Computed values

Compound & Space group & System & Method & Remark & E_vac − EF [eV] \\
\hline
SrAg5In & I-4m2 & (100) surface, 3.6 Å film & PBEsol & - & 4.35 \\
CuI2Br(010) & P21/m, monoclinic & thickness t = 11.9 Å & PBEsol & doubtful: a missing or small moment may come from starting with too little spin, or none & 6.34 \\
vanadium diselenide & - & neutral vanadium on the selenium site in a sheet, 36-atom host supercell & optPBE-vdW & doubtful & 5.43 \\
Ni2AuSn(101) & I4/mmm, tetragonal & thickness t = 4.4 Å & r²SCAN & - & 4.65 \\
Pd6AuIn8 & R-3 & (10-11) surface, 12.5 Å film & rev-vdW-DF2 & - & 4.52 \\
CsIF(001) & I4/mmm, tetragonal & thickness t = 10.5 Å & PBEsol & - & 6.02 \\
RuCo4Ni2 & I4mm & (100) surface, 5.0 Å film & PBEsol & doubtful: the cells may differ in a second way, such as a distortion that only some of them made, so their differences needn't come from the stated change & 4.81 \\
La3Pt2NiZnSn2(010) & Amm2, orthorhombic & thickness t = 6.5 Å & r²SCAN+rVV10 & - & 2.47 \\
WMo8(100) & I4/mmm, tetragonal & thickness t = 9.4 Å & r²SCAN+SOC & - & 3.76 \\
Sc3Rh4Cu(10-10) & R-3m, rhombohedral & thickness t = 6.4 Å & PBEsol & - & 3.95 \\
Hf2Ga2Al(100) & Fdd2, orthorhombic & thickness t = 7.0 Å & BLYP & - & 3.43 \\
PdNiSn4 & P21/c & (001) surface, 10.2 Å film & PBEsol & - & 4.21 \\